| compound | functional | remark | Mo-C separation at the saddle point for the dissociating bond [Å] | modulus of the imaginary harmonic frequency of the transition structure on a rigid slab [1/cm] | net atomic Bader charges summed over the adsorbate in the transition state [e] | ZPE(TS) − ZPE(reactant state) [eV] |
|---|---|---|---|---|---|---|
| splitting of MoO(CH₃)Cl₂* into co-products MoOCl₂* and CH₃* on the (110) face of molybdenum | rev-vdW-DF2 | the barrier may be far too high, as the path may not begin at the reactant's lowest pose; further bonds break past the saddle | 2.44 | 12 | -1.96 | -0.03 |